First-principles data

ScNiSn(110) slab (space group F$\bar{4}$3m, cubic), slab thickness = 10.8 Å; PBEsol; surface energy per unit area: 1.42 J m-2
LaAuCuGa$_2$(110) slab (space group P4/nmm, tetragonal), slab thickness = 8.7 Å; SOGGA (remark: doubtful: it includes the strain energy of another functional's geometry); surface energy per unit area: 1.28 J m-2
PdWP$_2$(10$\bar{1}$0) slab (space group P6$_3$/mmc, hexagonal), slab thickness = 11.8 Å; PBEsol; surface energy per unit area: 1.58 J m-2
Zr$_2$Ni$_2$Sb(101) slab (space group P4/mbm, tetragonal), slab thickness = 9.6 Å; r²SCAN; surface energy per unit area: 1.72 J m-2
Ir$_2$In$_3$(0001) slab (space group P$\bar{3}$m1, trigonal), slab thickness = 11.0 Å; HISS (remark: doubtful: it includes the strain energy of another functional's geometry); surface energy per unit area: 1.24 J m-2
WRu$_3$(100) slab (space group I4/mmm, tetragonal), slab thickness = 7.6 Å; optB88-vdW (remark: doubtful: it includes the strain energy of another functional's geometry); surface energy per unit area: 3.23 J m-2
ScRh$_4$Ga$_3$(10$\bar{1}$0) slab (space group R$\bar{3}$m, rhombohedral), slab thickness = 6.2 Å; r²SCAN; surface energy per unit area: 1.88 J m-2
KP (space group P212121), (100) surface, 15.0 Å film; MS-PBEl (remark: doubtful: it includes the strain energy of another functional's geometry); surface energy per unit area: 0.35 J m-2
TeSe5 (space group C2), (100) surface, 5.3 Å film; PBEsol; surface energy per unit area: 0.26 J m-2
Ti$_5$Mo(001) slab (space group P$\bar{1}$, triclinic), slab thickness = 6.6 Å; MACE-MPA-0 (machine-learned potential); surface energy per unit area: 1.72 J m-2
L12 TiPd$_3$(311) slab, slab thickness = 5.8 Å; r²SCAN; surface energy per unit area: 2.04 J m-2
V$_5$Mo$_2$(100) slab (space group C2/m, monoclinic), slab thickness = 4.5 Å; PBEsol; surface energy per unit area: 3.19 J m-2